Calculated properties

MS2 gives CoPtSi2 (P21) (+2.25% biaxial strain in the (010) plane) a density of states within about 0.2 eV of the Fermi level of 0.355 states/eV per atom.